Computed values

r2SCAN predicts that the (100) face of Er1 F1 S1 (P4/nmm) (outermost layer Er1 F1 S1, subsurface Er1 F1 S1) has a surface energy σ of 0.94 J/m2.

r2SCAN predicts that the (001) face of B2 Ca1 O6 Sr2 (C2/m) (outermost layer Sr, subsurface 2 O) has a surface energy σ of 0.61 J/m2.

r2SCAN gives the (01-12) face of ordered Ga1.5Al0.5O3 (R-3) (outermost layer 2 O, subsurface 2 Ga) a surface energy σ of 1.83 J/m2.

r2SCAN predicts that the (110) face of L12 titanium trialuminide (outermost layer a half layer of TiAl, subsurface 2 Al) has a surface energy σ of 1.44 J/m2.